First-principles data

Calculations on the AbA BaB AbA BaB polytype of 4-layer WSe2 (anion positions in capital letters, lowest atomic plane first) with rev-vdW-DF2 with spin-orbit coupling (remark: not checked against measurements) yield a CBM weight on layer 1 from the bottom of 14 %, a CBM weight on layer 2 from the bottom of 36 %, a CBM weight on layer 3 from the bottom of 36 % and a CBM weight on layer 4 from the bottom of 14 %.